Within PBE+D3(BJ), wurtzite cadmium selenide (P6₃mc, hexagonal) is found to have a theoretical band gap of 0.63 eV. Measurements on it find a band gap of 1.7 eV (300 K).
Ge₂ZrSnO₆ (R3m, rhombohedral) was studied in HSE06@PBE, where its theoretical band gap equals 3.67 eV.